We ran PBEsol on HSE06 geometries on Ag at an interstitial site in 4H-silicon carbide (P6₃mc) (4H polytype, charge 0, spin 1/2, about Cs symmetry, nucleus: C with 3 Si at 1.77 to 1.85 Å and 1 Ag at 2.00 Å, 3.34 Å from the atom with the most spin) (remark: this charge is never the stable one) and found that its isotropic ¹³C hyperfine coupling a is 5.33 MHz, its axial ¹³C hyperfine coupling b (A∥ = a + 2b) is 6.79 MHz and its net spin on the atom (in its Voronoi cell) is 0.066 electrons. When S on C's site next to interstitial C in C (Fd-3m) (charge +1, spin 1/2, about C1 symmetry, nucleus: C with 4 C at 1.51 to 1.56 Å, 2.26 Å from the atom with the most spin) is calculated with r2SCAN on HSE06 geometries (remark: in a test radical the isotropic part was over 25% off the all-electron value), the isotropic ¹³C hyperfine coupling a is 41.2 MHz and the axial ¹³C hyperfine coupling b (A∥ = a + 2b) is 3.74 MHz.